DFT results

With r²SCAN, we obtain for Ni3GeB (space group P63/mmc) a bulk modulus of 204 GPa.
With r²SCAN, we obtain for YHfAs2 (space group R-3m) a bulk modulus of 106 GPa.